At the r²SCAN level, the (01-12) surface of MgTiV4O9 (P-3) shows a r2SCAN E<sub>ads</sub>(H<sub>2</sub>, molecular) of -0.27 eV.
At the r²SCAN level, the (100) surface of RhSbSe (P213) shows a r2SCAN E<sub>ads</sub>(H<sub>2</sub>, molecular) of -0.50 eV.